Computed values

| Formula | Symmetry | Case | Functional | Thermopower of the undoped material at 600 K [μV K⁻¹] |
|---|---|---|---|---|
| Pb2SeS | R-3m | temperature: 600, bands: hse06 | Boltzmann transport at a constant relaxation time (r2SCAN's bands fitted to HSE06's, with spin-orbit coupling) | -12 |